Computed values

formula & symmetry & case & theory & remark & result \\
\hline
tungsten at the coincidence-lattice interface of iridium (111) with the tantalum-terminated (0001) face of WC-type TaN & - & one solute atom per 1.02 nm², matched at 16:13 surface cells, rotated by 13.9°, TaN strained by 2.7% and 2.7% & r²SCAN & not checked against measurements; an idealized interface, with no sites tried inside the TaN; the host has moments that may be an artifact; the conductor would break within itself first & ΔE_seg (free surface) for a solute moving from a bulk Ir substitutional site onto the TaN fracture surface, negative if bound 2.72 eV \\
adsorbate-free Ru (0001) facet & - & C atom (bonded to N and 3 C; C-N 1.50 Å, C-C 1.52 to 1.53 Å) of intact adsorbed Mo(NtBu)2(NMe2)2, coverage 0.63 per nm² & r2SCAN+rVV10 & partly dissociated, with a bond stretched by over 18% & vertical distance above the highest heavy atom of the adsorbate-free surface 3.0 Å \\
(0001) surface of β-Si3N4 terminated by NH2 (6.0 nm⁻²) and NH (6.0 nm⁻²) & - & etch step (*N)2(*NH)SiH + HCl(g) → (*N)2(*NH)SiCl + H2(g) (HCl replacing H), 1.50 nm² cell & RPBE//r2SCAN+rVV10 & not checked against measurements & reaction energy ΔEr (free reactants → free products) -0.65 eV; ΔE_rxn from isolated reactants to adsorbed products (before desorption) -0.64 eV; E_des of the gaseous product 0.00 eV \\
amorphous indium gallium zinc oxide with an atomic ratio of In:Ga:Zn = 1:1:4 & - & Ga atom (bonded to 4 O; 3.07 Å from the defect) at an O vacancy holding two H (charge +2; as one H on metal and a hydroxyl; the missing O was bonded to 2 In and 2 Zn; nearest metals In at 1.9 Å, Zn at 2.1 Å, Zn at 2.2 Å, Ga at 3.1 Å and In at 3.2 Å) & r²SCAN & not checked against measurements; a learned potential made the glass; without the cell's charged background, about 0.2 eV higher per unit of positive charge; with the core hole its sign may differ & initial-state Ga 1s binding energy relative to the average for gallium in the defect-free film 0.11 eV; initial-state gallium 1s core-electron binding energy minus that of the same atom without the defect 0.16 eV \\
gas-phase reaction Al(CH3CH(CH3)O)(CH3)2 + Si(OH)3(Si(OH)3) → Al(CH3CH(CH3)O)(Si(OH)3)(CH3) + Si(OH)3(CH3) & - & second reactant: a molecular model of an oxygen vacancy, which is an Si-Si bond; surface modeled: silica & r2SCAN-D4//ωB97X-D3(BJ) & not checked against measurements; the pair has a much lower bound form, so the molecule may stay on the site instead & enthalpy change of the reaction at 298 K -8.2 kJ/mol \\
gas-phase ion-pair formation e⁻ + TeH(NMe2) → TeH⁻ + NMe2⁺ (rearranged) + e⁻ & - & - & B2GP-PLYP-D3(BJ)//ωB97X-D3(BJ) & not checked against measurements & 0 K thermochemical threshold energy 5.46 eV \\
α-cristobalite SiO2(101) surface with 4.9 single silanol groups per nm² & - & band of the bend of OH bonded to Si and Zr (one mode per cell) at the reacting site after the step O-SiMe3* + ZrCl4 → O-ZrCl3* + SiMe3Cl (earlier: SiMe3(NMe2) binds at O-H and loses NMe2 as HNMe2), 1.6 nm² cell & rev-vdW-DF2 & not checked against measurements; the product may have lower forms & out-of-plane IR intensity per cell 110 km/mol \\
Al replacing Si at the NiSi2(111)/TiN(111) coincidence interface (Si-terminated NiSi2, Ti-terminated TiN) & - & most stable site, one solute atom per 0.88 nm², matched at 7:12 surface cells, rotated by 10.9°, TiN strained by -2.8% and -2.8% & r²SCAN & an idealized interface, with no sites tried inside the TiN & d_min(Al-Ni) at the Al solute 2.38 Å; d_min(Al-Si) at the Al solute 2.61 Å; Q_Bader(Al solute) 2.18 e; site volume of the Al solute from Voronoi tessellation 14.2 Å^3 \\
gaseous WOF4(NHMe2) & - & name: (dimethylamine)tetrafluorooxotungsten & G0W0@ωB97X-D3(BJ)//ωB97X-D3(BJ) & not checked against measurements & negative of the energy of occupied level 7 relative to vacuum, counted from the highest, degenerate levels grouped 14.9 eV; negative of the energy of occupied level 8 relative to vacuum, counted from the highest, degenerate levels grouped 15.3 eV; negative of the energy of occupied level 9 relative to vacuum, counted from the highest, degenerate levels grouped 15.5 eV; negative of the energy of occupied level 10 relative to vacuum, counted from the highest, degenerate levels grouped 16.0 eV; negative of the energy of occupied level 11 relative to vacuum, counted from the highest, degenerate levels grouped 16.4 eV; negative of the energy of occupied level 12 relative to vacuum, counted from the highest, degenerate levels grouped 17.0 eV \\
MgO(111) pre-hydroxylated to 13.1 bridging OH/nm², with 1.1 OH/nm² subsequently displaced by Br & - & 0.92 nm² cell & r2SCAN+rVV10 & from a provisional projection & mean ICOHP per Br-Mg bond, added Br with 3 Mg neighbors -0.63 eV; mean Br-Mg bond order (ICOBI) for added Br bonded to 3 Mg 0.09 \\
HfO4Zr & No. 4 & substitutional Ag impurity at the Hf site (Ag_Hf), an ordered alloy & r2SCAN with HSE06 band edges & less sure for a partly filled d or f shell; the host's gap may be too narrow & transition level ε(2-/3-) measured from the VBM 2.98 eV; transition level ε(2-/3-) measured down from the CBM 2.72 eV \\
the first transition state in the aqueous oxidation of the Si-P bond of SiH2(OH)-PH2 (a cluster model of phosphorus-doped silicon) by H2O2 with HCl & - & 3 further explicit waters, etchant at 1 mol/L, its parts already together, multistep oxidation; at this point: Si-O forms and 2 H transfers & ωB97M-V/SMD//B3LYP-D4 & - & WBI of the Si–P bond to the leaving group 0.97; IAO charge on the central Si atom 0.95 e; IAO charge q(P) of the leaving atom -0.15 e; Si-O WBO (bond being formed) 0.24 \\
MFM capacitor at 0 V (ferroelectric: tetragonal P4mm PbTiO3 (001), both electrodes: Au (001)) & - & 17 cation planes thick, ending in TiO2, fcc Au strained to fit the film, abrupt single-domain model, planes counted from the interface that the polarization points away from & r2SCAN+rVV10 & not checked against measurements; the electrode is strained by up to 5.7% & electronic density of states D(EF) in cation layer 13 0.00078 per eV per cation; electronic density of states D(EF) in cation layer 14 0.00035 per eV per cation; electronic density of states D(EF) in cation layer 15 0.014 per eV per cation; electronic density of states D(EF) in cation layer 16 0.011 per eV per cation; electronic density of states D(EF) in cation layer 17 0.36 per eV per cation \\
the third transition state in the aqueous cleavage of the Sn-O bond of Sn(OH)3-OIn(OH)2(H2O) (a cluster model of an oxide of In, Ga, Zn or Sn, such as IGZO or ITO) by H3PO4 & - & 3 further explicit waters, etchant at 1 mol/L, a path on which the metal first binds the new group; at this point: Sn-O breaks & ωB97M-V/SMD//B3LYP-D4 & - & WBI of the Sn–O bond to the leaving group 0.07; IAO charge q(O) of the leaving atom -0.73 e \\
the gas-phase oxidative addition Mo(EtCp)2 + CH3CH2I → Mo(C2H5)(EtCp)2I & - & - & PW6B95-D3(BJ)//ωB97X-D3(BJ) & the same calculation in ωB97M-V missed its lab check on activation energies; backside and radical paths weren't searched & activation enthalpy at 298 K relative to the separated reactants on the singlet surface 35.9 kJ/mol \\
beta-CSi & - & P–B defect pair (P_Si–B_C), 3C polytype, charge +1, spin 1/2, about Cs symmetry, nucleus: C with 4 Si at 1.88 to 1.91 Å, 3.07 Å from the atom with the most spin, mean of 2 alike & PBEsol on HSE06 geometries & probably depends on the cell's size & isotropic ¹³C hyperfine coupling constant 9.79 MHz; axial component b of the carbon-13 hyperfine tensor (A∥ = a + 2b) 7.27 MHz; N↑ − N↓ in the atom's Voronoi cell 0.069 electrons \\
monoclinic O2Zr & - & substitutional Se impurity at the O site (Se_O), on the O site with 3 Zr neighbours at a mean 2.09 Å, net spin 1 μB at charge +1 and 0 μB at charge 0 & DD-r2SCAN + one-dimensional multiphonon theory with HSE06 coupling & it has rearranged away from the named sites; one charge is never the lowest (negative U); from an extrapolated curve; other routes probably dominate; depends on where the coupling is taken; such values missed their lab check badly, and real capture can be far faster & direct multiphonon-emission cross section for conduction-band electron capture at room temperature, q = +1 1.1e-23 cm² \\
third transition state in the aqueous cleavage of the Si-O bond of Si(OSiH3)2(O⁻)-OSiH3 (a cluster model of SiO2 in an alkali) by acid hydrolysis with H3O⁺ & - & 3 further explicit waters, etchant at 1 mol/L, associative path; at this point: H transfer & ωB97M-V/SMD//B3LYP-D4 & - & WBI of the Si–O bond to the leaving group 0.43; IAO charge on the central Si atom 1.87 e; IAO charge q(O) of the leaving atom -0.90 e \\
the aqueous cleavage of the Si-O bond of Si(OSiH3)(OH)F-OSiH3 (a cluster model of SiO2) by two HF & - & 3 further explicit waters, etchant at 1 mol/L, its parts already together, associative path & ωB97M-V/SMD//B3LYP-D4 & this method missed its lab check; the change with temperature is unreliable & Δ‡G at 80 °C (greatest increase from the reactants or any preceding local minimum) 59.2 kJ/mol; log10 of the reaction rate per bond in 1/s from the Eyring equation at 80 °C with the preassociated etchant complex at 1 M 4.1 \\
intermediate in the aqueous cleavage of the Si-C bond of Si(OH)2-CH2 in the ring Si(OH)2CH2(SiH2CH2)2 (a cluster model of SiC or SiCO) by HF2⁻ & - & 3 further explicit waters, etchant at 1 mol/L, associative path; at this point: adduct & ωB97M-V/SMD//B3LYP-D4 & - & WBI of the Si–C bond to the leaving group 0.77; IAO charge on the central Si atom 1.70 e; IAO charge q(C) of the leaving atom -1.10 e; new-bond Si–F Wiberg index 0.43 \\
MoSi2 (C11b), (103)[010] symmetric tilt GB, Al on Mo site & - & one solute atom per 0.99 nm² & PBEsol & not checked against measurements & min E_seg vs. substitutional solute in bulk MoSi2 (E_seg < 0: segregation favored) -0.54 eV \\
wurtzite AlN & P63mc & O on N's site next to Ti on Al's site, in its lowest form at each charge & HSE06 & not checked against measurements & Ω_rel for q = +1 with EF at the valence-band maximum 3.5 Å^3; defect relaxation volume in charge state +1 at EF = E_CBM 10.5 Å^3; dE_f/dε_∥ ((001) biaxial strain, tension positive, charge state +1, EF = E_VBM) -39 meV/%; minimum ∂E_form/∂ε over orientations, uniaxial tension along [100] with lateral relaxation, charge state +1, Fermi level at Ev -18 meV/%; max. dE_f/dε over orientations (uniaxial stress ∥ [100], tensile ε > 0, q = +1, EF = E_VBM) -6 meV/% \\
Ge replacing a dangling-bond Al atom whose three back-bonds go to N, near the Si3N4/Al0.25Ga0.75N interface on the polar faces of Al0.25Ga0.75N & - & 0.7 Å into the Al0.25Ga0.75N from interface 1, the metal face, (0001), of Al0.25Ga0.75N against Si3N4 & TASK & one site in one model; shallow levels aren't counted; the defect moves or rebonds away from this site & stable defect charge at EF − EV = 0, with EV that of Al0.25Ga0.75N 2 e; q(EF = E_CBM), Al0.25Ga0.75N 0.00 e \\
clean rutile SnO2(110) & - & ordered monolayer of the sulfonic acid C4H10O3S (R-SO3H → RSO3* + H*, R = butyl, H* on a surface anion), 4.66 molecules per nm², 2 per cell & r2SCAN+rVV10 on rev-vdW-DF2 geometries & this kind of calculation missed its lab check; sensitive to the slab's thickness; such changes were mostly too negative; not every molecule is bonded to the surface & work function shift ΔΦ on coating (vacuum-level step, excluding band bending) -0.64 eV \\